First-principles data

formula, symmetry, method, volume [Å³ per atom]
MgAlIn2, I-4m2, GGA-PBEsol, 21.8